Simulation summary

* substitutional Cl on the O site in amorphous In-Ga-O (In:Ga = 1:1), charge -1, as a chloride ion, with two electrons trapped near it, with Cl bonded to In at 2.63 Å, In at 2.66 Å: r²SCAN (remark: a learned potential made the glass; the ion has left its site, so it's more like an interstitial near a neutral vacancy) highest harmonic wavenumber of the defect's atoms, with the host held 232 cm-1, Bader charge of that Cl -0.71 e
* amorphous In-Ga-Zn oxide (In:Ga:Zn = 2:2:1), O atom (bonded to 2 In and 1 Ga; 3.18 Å from the defect) at interstitial H (charge -1; as a hydroxyl; nearest metals Ga at 2.4 Å, Zn at 2.6 Å, Zn at 2.6 Å, In at 2.8 Å and Ga at 2.9 Å): r²SCAN (remark: such values missed their lab check; a learned potential made the glass; it may ionize in a larger cell; metals trap two of the electrons, and in HSE06 such forms are almost never as stable as charge +1; the sign means little, as η is near 1) quadrupole coupling C_Q of ¹⁷O 5.48 MHz, field-gradient asymmetry η 0.99
* ZrO₂ with the monoclinic P21/c crystal structure, clamped to the polar phase's (111) plane at +1% biaxial strain, in its own lowest orientation: GGA-PBEsol (remark: not checked against measurements) energy relative to the polar Pca21 film 13.7 meV per formula unit
* CH2 adsorbed on bare monoclinic HfO2(-111), coverage 0.76 per nm², intact: r2SCAN+rVV10 in VASP (remark: not checked against measurements; a bond of the surface opens) adsorption energy (negative if bound) -3.02 eV
* dissociation of adsorbed SiClI₃ into SiClI₂* and I* on Si-terminated NiSi₂(111): harmonic transition-state theory on RPBE//rev-vdW-DF2 (remark: the reactant is unbound in this method, so this means little) log10 of the forward rate constant in s⁻¹ (200 °C) 9.2, log10 of the forward rate constant in s⁻¹ (300 °C) 9.9, log10 of the forward rate constant in s⁻¹ (400 °C) 10.4
* NF2 adsorbed on α-cristobalite SiO2(101) with 4.9 single silanols per nm², coverage 0.61 per nm², intact: ωB97M-V//r2SCAN+rVV10 (remark: the same calculation in r2SCAN+rVV10 missed its lab check; at best metastable, as a reacted form is lower in r2SCAN+rVV10) adsorption energy (negative if bound) -0.17 eV
* Langmuir–Hinshelwood step SiF* + H* → HF* + Si* on Si-terminated Mo₃Si(110): harmonic transition-state theory on optB88-vdW//rev-vdW-DF2 (remark: the same calculation in rev-vdW-DF2 missed its lab check on barriers) log10 of the forward rate constant in s⁻¹ (200 °C, per site at unit coverages) -4.7, log10 of the forward rate constant in s⁻¹ (300 °C, per site at unit coverages) -1.5, log10 of the forward rate constant in s⁻¹ (400 °C, per site at unit coverages) 0.8, log10 of the backward rate constant in s⁻¹ (300 °C, per site at unit coverages) 6.0
* bare W(110) surface, surface W atom (bonded to H and 10 W, and to C and Hf of the adsorbate; 0.1 Å above the adsorbate-free surface's top heavy atom) beside reacted HfCp2Cl2 (split into C10H9ClHf (on W), H (on W) and Cl (on W)), coverage 0.88 per nm²: r2SCAN ΔSCF on r2SCAN+rVV10 geometries (remark: its lab check passed, but had no case like this; other products may be lower) core-level W 4f7/2 binding energy (from the Fermi level, calibrated to one measured line) 31.27 eV, core-level W 4f7/2 binding-energy shift (relative to the substrate's own line) -0.12 eV, initial-state part of the W 4f7/2 shift (relative to the substrate's own line) -0.08 eV, final-state (screening) part of the W 4f7/2 shift (relative to the substrate's own line) -0.04 eV
* Heusler MgNi₂In (Fm-3m), r2SCAN structure: GGA-PBEsol product ρλ of resistivity and mean free path (constant mean free path) 7.54 ×10⁻¹⁶ Ω m²
* amorphous InGaZnO4 (cooled at 270 K/ps), O atom (bonded to 1 In and 2 Ga; 2.79 Å from the defect) at an O vacancy holding two H (charge +2; as one H on metal and a hydroxyl; the missing O was bonded to 1 In, 1 Ga and 2 Zn; nearest metals Ga at 1.8 Å, In at 2.1 Å, Zn at 2.4 Å, Zn at 2.5 Å and In at 3.5 Å): HSE06 on r2SCAN geometries (remark: such values missed their lab check; a learned potential made the glass) quadrupole coupling C_Q of ¹⁷O 5.77 MHz
* pristine Ru(0001), reaction Hf(NMe2)4 → Hf(NMe2)3* + NMe2* (Hf(NMe2)4 = tetrakis(dimethylamido)hafnium) at a full inhibitor layer of butylphosphonic acid (bound by BuPO3H2 → PC4H10O3* + ½ H2; 5.7 per nm²), less one molecule per cell,, 1.57 nm² cell, gas at 10 Pa: transition-state theory on rev-vdW-DF2//r2SCAN+rVV10 (remark: not checked against measurements; a surface atom is drawn up, over an unknown barrier; from a constrained structure, not a true saddle; the final products' energy is unknown; the reference layer relaxed to a lower form; with estimated vibrations) log10 of the net rate per site in s⁻¹, ignoring competing reactions (150 °C) -80.8, log10 of the net rate per site in s⁻¹, ignoring competing reactions (250 °C) -66.6, log10 of the net rate per site in s⁻¹, ignoring competing reactions (350 °C) -57.0
* P42/nmc Hf₀.₅Zr₀.₅O₂ containing 12.5 cation% Al, 6.25 cation% Ce and compensating vacancies on 3.12% of O sites, stress-free, one quasi-random Hf13Zr13Al4Ce2O62 cell: r2SCAN+rVV10 (remark: not checked against measurements; the tetragonal cell is distorted, and is tetragonal only on average) shortest edge of the pseudocubic cell 5.069 Å, middle edge of the pseudocubic cell 5.075 Å, longest edge of the pseudocubic cell 5.202 Å
* a Si vacancy near the interface of SiO2 on the polar faces of 4H-SiC, 3.2 Å into the 4H-SiC from interface 1, the Si face, (0001), of 4H-SiC against SiO2, at a site bonded to 4 C: HSE06 (remark: one site in one model; this method missed its lab check) transition level above valence band of 4H-SiC (-1/-2) 2.12 eV, transition level below conduction band of 4H-SiC (-1/-2) 1.02 eV, transition level above valence band of amorphous SiO2 (-1/-2) 4.25 eV, transition level below conduction band of amorphous SiO2 (-1/-2) 3.22 eV, transition level above valence band of 4H-SiC (-2/-3) 2.75 eV, transition level below conduction band of 4H-SiC (-2/-3) 0.39 eV
* wurtzite ZnO(0001) with a bridging hydroxyl coverage of 5.6 OH/nm², reaction O-H* + MoO2Cl2 → O-MoO2Cl* + HCl (first ligand exchange), 1.08 nm² cell: r2SCAN+rVV10 (remark: not checked against measurements; a more strongly bound state lies off this path; other bonds change too; the polar slab has an unscreened field) adsorption energy before reaction (negative if bound) -3.13 eV
* HfSe₂ monolayer on a polar CuInP₂Se₆ monolayer, √3×√3 on 1×1 cells, rotated by 30°, the polar layer strained to fit, the polar layer's dipole away from HfSe2, which lies on its side without the Cu: optB86b-vdW (remark: not checked against measurements) interlayer binding energy 21.72 meV/Å², interlayer spacing between the facing atomic planes 3.090 Å, electrostatic potential step (vacuum above minus below) -0.363 V
* polar orthorhombic (Pca2_1) ZrO₂, Al on 6.25% of cation sites, Y on 6.25% of cation sites, compensating O vacancies on 3.12% of O sites, stress-free, one quasi-random Zr28Al2Y2O62 cell: r2SCAN+rVV10 (remark: a more distorted form of the stress-free polar phase is lower) density 5.760 g/cm³, effective polar phonon frequency 294 cm-1
* pristine GaN(10-10), Si atom (in C4H12NSi; bonded to 2 C and N, and to N of the surface) of reacted SiMe3(NMe2) (split into C4H12NSi (on Ga and N) and CH3 (on Ga)), coverage 1.01 per nm²: r2SCAN ΔSCF on r2SCAN+rVV10 geometries (remark: its lab check passed, but had no case like this; other products may be lower) core-level Si 2p3/2 binding energy (from the vacuum level of the adsorbate-free surface, calibrated to one measured line) 106.41 eV
* In-Ga-Zn oxide (amorphous, 1:1:2 metal atomic ratio), O atom (bonded to 1 In, 1 Ga and 2 Zn; 2.29 Å from the defect) at interstitial H (charge -1; as H on metal; nearest metals Ga at 1.6 Å, Zn at 2.1 Å, Ga at 2.6 Å, Zn at 2.7 Å and Ga at 3.1 Å): LAK on r2SCAN geometries (remark: such values missed their lab check; a learned potential made the glass; usually not the lowest form at this charge) quadrupole coupling C_Q of ¹⁷O 1.66 MHz
* a free-standing (010) film of 4 cation layers cut from polar orthorhombic (Pca21) Hf0.5Zr0.5O2, polar axis c, Hf and Zr in alternate planes, bare: HSE06 on r2SCAN+rVV10 geometries (remark: not checked against measurements; the k-mesh can miss a band edge) electron affinity (from the bulk band edge, mean of both faces) 2.76 eV
* In-Ga-Zn oxide (amorphous, 2:1:1 metal atomic ratio), O atom (bonded to 2 In and 1 Ga; 3.60 Å from the defect) at an O vacancy holding one H (charge -1; as H on metal; the missing O was bonded to 2 In and 1 Ga; nearest metals Ga at 1.5 Å, In at 1.7 Å, In at 2.3 Å, Ga at 3.8 Å and In at 3.9 Å): HSE06 on r2SCAN geometries (remark: such values missed their lab check; a learned potential made the glass; metals trap two of the electrons, and in HSE06 such forms are almost never as stable as charge +1) quadrupole coupling C_Q of ¹⁷O 3.94 MHz
* Ag adatom on bare TiN(111), Ti-terminated: transition-state theory on rev-vdW-DF2 (remark: the same calculation in r2SCAN+rVV10 missed its lab check on barriers; the program warned about an electronic state; only a scale, as the barrier is under 3 kT) rate per path of hopping in the easiest direction (100 °C) 8.4e+10 s⁻¹, rate per path of hopping in the easiest direction (250 °C) 1.7e+11 s⁻¹, rate per path of hopping in the easiest direction (400 °C) 2.6e+11 s⁻¹
* Hf(NH₂)_ads → Hf_ads + NH₂_ads on Hf/N-terminated HfN(100): RPBE//rev-vdW-DF2 (remark: the program warned about an electronic state) activation barrier from the adsorbed reactant 1.18 eV
* an extra Ir atom in amorphous Ti38B25N37, relaxed from the largest voids, mean over sites: PBEsol on r2SCAN geometries (remark: not checked against measurements; a learned potential made the glass; the glass settled further at some sites) solution energy (against bulk Ir) -0.23 eV
* α-Al2O3 (R-3c), C on O's site, charge +1, spin 1/2, about C1 symmetry: DD-PBE0 on HSE06 geometries (remark: this charge is never the stable one) net spin on all the Al atoms 0.10 electrons, net spin on all the C atoms 0.69 electrons, net spin on all the O atoms 0.20 electrons
* pristine Mo(110), reaction Mo(PhEt)2 → C16H19Mo* + H* (by C-H scission; Mo(PhEt)2 = bis(ethylbenzene)molybdenum) at a full inhibitor layer of ethanol (bound by EtOH → C2H5O* + ½ H2; 5.9 per nm²), less one molecule per cell,, 1.54 nm² cell: r2SCAN+rVV10 (remark: not checked against measurements; an unconfirmed saddle; the inhibitors move aside, over an unknown barrier; the reference layer relaxed to a lower form) transition-state energy (relative to the separated reactants) 0.25 eV, activation barrier (from the adsorbed state) 1.05 eV, shift of the transition-state energy by the inhibitor (inhibited less uninhibited surface, each at its best site) 3.77 eV
* NCO⁺ + AlCl₂ + 2e⁻ fragmentation channel of gas-phase AlCl₂(NCO) under electron impact: ωB97M-V//ωB97X-D3(BJ) (remark: not checked against measurements) thermochemical threshold energy at 0 K 16.88 eV
* substitutional hydrogen on an oxygen site, H_O, in amorphous indium gallium zinc oxide (In:Ga:Zn = 5:1:6), Fermi level at the conduction band minimum, against ½O2 and ½H2: HSE06 (remark: a learned potential made the glass; not checked against measurements) standard deviation over sites of the formation energy (charge +1) 0.29 eV
* gas-phase dissociative ionization e⁻ + IrCp(C2H4)(CO) → IrCp(C2H4) + CO⁺ + 2 e⁻: r2SCAN-D4//ωB97X-D3(BJ) (remark: not checked against measurements) thermochemical threshold energy at 0 K 16.78 eV
* gaseous Ir(acac)(C2H4), name: (acetylacetonato)(ethylene)iridium: ωB97M-V//ωB97X-D3(BJ) Ir 5d share of the orbital emptied by vertical ionization 81 %, Ir 6s share of the orbital emptied by vertical ionization 13 %, root-mean-square radius of the orbital emptied by vertical ionization 1.3 Å
* single W adatom at a triangular-microfacet step edge (B step) on the (111) face of Pt: transition-state theory on PBEsol (remark: the same calculation in r2SCAN+rVV10 missed its lab check on barriers; the adatom is metastable, as it's lower once it enters or rearranges the surface) rate per path of descending the step by a hop (25 °C) 6.3e-11 s⁻¹, rate per path of descending the step by a hop (100 °C) 2.5e-06 s⁻¹, rate per path of descending the step by a hop (250 °C) 0.42 s⁻¹, rate per path of descending the step by a hop (400 °C) 330 s⁻¹
* surface reaction *HF → *F + *H on the Rh(111) surface already carrying 13.9 fluorine atoms per nm², 1.01 nm² cell: harmonic transition-state theory on rev-vdW-DF2 (remark: this method missed its lab check on clean surfaces' barriers; an adsorbed state may be short-lived; the reactant is unbound in this method, so this means little) log10 of the forward rate constant in s⁻¹ (200 °C) -9.0, log10 of the forward rate constant in s⁻¹ (300 °C) -5.2, log10 of the forward rate constant in s⁻¹ (400 °C) -2.5
* amorphous GaZnO_x (Ga/Zn = 5/1), O atom (bonded to 2 Ga and 1 Zn at 1.81 to 1.98 Å), defect-free, quenched sample 1: LAK on r2SCAN geometries (remark: such values missed their lab check; a learned potential made the glass) quadrupole coupling C_Q of ¹⁷O 4.30 MHz